Computed values

1. gaseous AlMe2(NH3), name: amminedimethylaluminium: ωB97M-V without VV10//ωB97X-D3(BJ) (remark: not checked against measurements) isotropic static electronic polarizability 14.2 Å3
2. gaseous MoCp(NH2)2, name: diamido(cyclopentadienyl)molybdenum: ωB97M-V without VV10//ωB97X-D3(BJ) (remark: not checked against measurements; a ground state's spin is unsure) isotropic static electronic polarizability 17.1 Å3